First-principles data

LDA gives InAlCdTe4 (I-4) a directional harmonic mean hole mass ⟨1/mh*⟩⁻¹ of 0.253 m0.